Calculated properties

When the F-vacancy pair (F_O–V_Si) in α-quartz SiO2 (P3221) (charge -1, C1 symmetry, local vibrational mode: the 2nd highest of 2, mainly a stretch of Si-F, in a phonon gap) is calculated with DFT-r2SCAN, the mode kinetic energy fraction on the defect F is 0.50, the kinetic energy distribution (KED) fraction for one silicon atom 1.57 Å from the defect's fluorine is 0.40 and the polar angle θ of the displacement relative to c (defect F) is 66 °.
When the C-H pair (C_P–H_i) in ZB InP (charge 0, C3v symmetry, local vibrational mode: the 2nd highest of 4, a bend or wag of H across its bond to C, 2-fold degenerate) is calculated with DFT-r2SCAN, the mode kinetic energy fraction on the defect H is 0.76 and the mode kinetic energy fraction on the defect C is 0.23.
When the C-H pair (C_i–H_i) in 4H-SiC (4H polytype, charge 0, Cs symmetry, local vibrational mode: the 2nd highest of 7, a bend or wag of H across its bond to C) is calculated with DFT-r2SCAN, the mode kinetic energy fraction on the defect H is 0.73, the fraction of the mode's kinetic energy on one C atom 1.40 Å from the defect C atom is 0.22, the mode kinetic energy fraction on the defect C is 0.04 and the polar angle θ of the displacement relative to c (defect H) is 51 °.
When the N-H pair (N_O–H_i) in baddeleyite (ZrO2) (charge +2, at a 3-fold site of O, C1 symmetry, local vibrational mode: the highest of 3, mainly a stretch of N-H) is calculated with DFT-r2SCAN, the mode kinetic energy fraction on the defect H is 0.93 and the mode kinetic energy fraction on the defect N is 0.07.
When the Sb-N pair (Sb_Si–N_i) in Si-I (charge 0, Cs symmetry, local vibrational mode: the 3rd highest of 3, mostly of atoms other than the defect's N) is calculated with DFT-r2SCAN, the kinetic energy distribution (KED) fraction for one silicon atom 1.79 Å from the defect's nitrogen is 0.49, the kinetic energy distribution (KED) fraction for one silicon atom 1.74 Å from the defect's nitrogen is 0.17, the kinetic energy distribution (KED) fraction for one silicon atom 1.71 Å from the defect's nitrogen is 0.14 and the mode kinetic energy fraction on the defect N is 0.08.
When interstitial H in beta-Si3N4 (charge +1, C3 symmetry, local vibrational mode: the 3rd highest of 3, mostly of atoms other than the defect's H, 2-fold degenerate, in a phonon gap) is calculated with DFT-r2SCAN (remark: may lie within the host's longitudinal optical band), the modal KE fraction (N neighbour, 1.08 Å from defect H) is 0.62, the normalized kinetic energy distribution (KED) weight of the Si atom contributing most to the mode out of 3 nearby is 0.06, the mode kinetic energy fraction on the 2nd-largest contributor of 3 nearby Si atoms is 0.06, the squared amplitude of the normalized mass-weighted eigenvector on a nearby Si atom (3rd largest value among 3 such atoms) is 0.06 and the mode kinetic energy fraction on the defect H is 0.02.
We ran DFT-r2SCAN on the Al-H pair (Al_Zr–H_i) in ordered Hf0.5Zr0.5O2 (Pc) (polar orthorhombic phase, Hf and Zr in alternate (001) planes, charge -2, C1 symmetry, local vibrational mode: the 2nd highest of 3) and found that its mode kinetic energy fraction on the defect H is 0.93, its modal KE fraction (O neighbour, 2.26 Å from defect H) is 0.03 and its modal KE fraction (O neighbour, 2.29 Å from defect H) is 0.03.
We ran DFT-r2SCAN on the Be-S pair (Be_Ga–S_O) in β-Ga2O3 (charge +3, at a 6-fold site of Ga and a 4-fold site of O, C1 but nearly Cs symmetry, local vibrational mode: the highest of 3) (remark: the structure may be metastable in r2SCAN) and found that its mode kinetic energy fraction on O at 1.58 Å from the defect S atom (higher value of 2 such neighbors) is 0.44, its mode kinetic energy fraction on the defect S is 0.24, its fraction of the mode's kinetic energy on an O atom 1.58 Å from the defect's S (smaller fraction of 2 such atoms) is 0.17, its mode kinetic energy fraction on the defect Be is 0.07 and its modal KE fraction (O neighbour, 1.58 Å from defect Be) is 0.03.
We ran DFT-r2SCAN on interstitial H next to interstitial H in 2H-WS2 (P63/mmc) (2H polytype, at the measured lattice, charge 0, C2h symmetry, local vibrational mode: the 5th highest of 5, a hindered rotation of H2, far from harmonic) (remark: may lie within the host's longitudinal optical band) and found that its fractional contribution of one of the defect's two hydrogen atoms to the kinetic energy of the mode is 0.46, its fractional contribution to the mode's kinetic energy from the defect's other hydrogen atom is 0.46 and its angle between the c axis and the displacement of one of the two H atoms in the defect is 6 °.
We ran DFT-r2SCAN on the In-S pair (In_Hf–S_O) in monoclinic HfO2 (charge +3, at a 4-fold site of O, C1 symmetry, local vibrational mode: the highest of 2, mainly a stretch of O-S) (remark: may lie within the host's longitudinal optical band) and found that its modal KE fraction (O neighbour, 1.59 Å from defect S) is 0.56, its mode kinetic energy fraction on the defect S is 0.27 and its modal KE fraction (O neighbour, 1.62 Å from defect S) is 0.08.
When B on Ga's site next to interstitial H in wurtzite GaN (P63mc) (charge +1, Cs symmetry, local vibrational mode: the highest of 13, mainly a stretch of N-H) is calculated with DFT-r2SCAN, the mode kinetic energy fraction on the defect H is 0.94, the modal KE fraction (N neighbour, 1.01 Å from defect H) is 0.06 and the polar angle θ of the displacement relative to c (defect H) is 72 °.
When the H-O pair (H_i–O_i) in bixbyite In2O3 (charge +1, C1 symmetry, local vibrational mode: the 4th highest of 4, mainly a stretch of O-O) is calculated with DFT-r2SCAN, the mode kinetic energy fraction on the defect O is 0.49, the mode kinetic energy fraction on O at 1.48 Å from the defect's O is 0.49 and the angle between ⟨110⟩ and the displacement of the defect O atom is 22 °.
When a vacancy of Si next to interstitial H in zinc-blende SiGe (F-43m) (an ordered alloy, charge -1, C3v symmetry, local vibrational mode: the highest of 2, mainly a stretch of Ge-H) is calculated with DFT-r2SCAN (remark: the ground state's spin is unsure; another spin is lower in r2SCAN), the mode kinetic energy fraction on the defect H is 0.99 and the angle between ⟨111⟩ and the displacement of the defect H atom is 0 °.
We ran DFT-r2SCAN on Al on Ga's site next to Si on Ga's site in InGaZnO4 (P2/m) (Ga and Zn ordered in rows, charge +1, C1 but nearly Cs symmetry, local vibrational mode: the 4th highest of 6) and found that its mode kinetic energy fraction on O at 1.66 Å from the defect Si atom (higher value of 2 such neighbors) is 0.23, its modal KE fraction (O neighbour, 1.74 Å from defect Al) is 0.22, its fraction of the mode's kinetic energy on an O atom 1.66 Å from the defect's Si (smaller fraction of 2 such atoms) is 0.22, its modal KE fraction (O neighbour, 1.63 Å from defect Si) is 0.11, its mode kinetic energy fraction on the defect Al is 0.10 and its mode kinetic energy fraction on the defect Si is 0.08.
We ran DFT-r2SCAN on In on Ge's site next to interstitial H in diamond-cubic Ge (Fd-3m) (at the measured lattice, charge 0, Cs symmetry, local vibrational mode: the 2nd highest of 3) (remark: the cell may be too small) and found that its mode kinetic energy fraction on the defect H is 0.95, its kinetic energy distribution (KED) fraction for one germanium atom 1.56 Å from the defect's hydrogen is 0.03 and its angle between ⟨100⟩ and the displacement of the defect H atom is 27 °.
When a vacancy of Mg next to interstitial H in MgO (Fm-3m) (charge -1, C4v symmetry, local vibrational mode: the highest of 2, mainly a stretch of O-H) is calculated with DFT-r2SCAN, the mode kinetic energy fraction on the defect H is 0.94, the modal KE fraction (O neighbour, 0.98 Å from defect H) is 0.06 and the angle between ⟨100⟩ and the displacement of the defect H atom is 0 °.